{"formula": "alpha-Al2O3", "sg": "R-3c", "case": "Sb on Al's site, charge -1, spin 1/2, about C3 symmetry", "xc": "PBEsol on HSE06 geometries", "net spin magnetization summed over all Al sites [electrons]": 0.05, "net spin magnetization summed over all O sites [electrons]": 0.45, "net spin magnetization summed over all Sb sites [electrons]": 0.50}